We ran r2SCAN+rVV10 on KFr<sub>3</sub>Se<sub>2</sub> (P-4m2) and found that its formation enthalpy is -1.2 eV atom⁻¹.